Formula & Space group & Theory & Refractive index & Birefringence \\
\hline
Mg$_7$BeSi$_{16}$O$_{40}$ & P2, No. 3 & r2SCAN, of the electrons alone, at long wavelengths & 1.489 & 0.031 \\
Hf$_2$(CN$_2$)F$_6$ & P4/mbm, No. 127 & r2SCAN, of the electrons alone, at long wavelengths & 1.653 & 0.394 \\
Na$_3$Ag$_2$AuS$_3$ & Cmcm, No. 63 & r2SCAN, of the electrons alone, at long wavelengths & 2.006 & 0.706 \\
Cd$_3$Ga$_2$Ti$_3$O$_{12}$ & P1, No. 1 & r2SCANh, of the electrons alone, at long wavelengths & 2.264 & 0.091 \\
Cs$_4$MgCd$_2$BeAu$_4$Te$_8$ & C222, No. 21 & r2SCANh, of the electrons alone, at long wavelengths & 2.296 & 0.340 \\
MnTi2O5 & Cmcm & HSE06, on the structure from r2SCAN+U, of the electrons alone, at long wavelengths & 2.193 & 0.114 \\
Na2NiTiO4 & P2/m & HSE06, on the structure from r2SCAN, of the electrons alone, at long wavelengths & 1.981 & 0.372 \\
BiTiTaO6 & Pna21 & r2SCANh, of the electrons alone, at long wavelengths & 2.402 & 0.058 \\
Sc$_2$WO$_6$ & P2/c, No. 13 & r2SCANh, of the electrons alone, at long wavelengths & 2.203 & 0.103 \\
BaPb$_4$O$_5$ & P4/n, No. 85 & HSEsol, of the electrons alone, at long wavelengths & 2.221 & 0.096 \\
ZrTiNb2O6N2 & P-1 & r2SCAN, of the electrons alone, at long wavelengths & 2.710 & 0.179 \\
SrC$_2$O$_2$N$_2$ & R3c, No. 161 & r2SCANh, of the electrons alone, at long wavelengths & 1.715 & 0.286 \\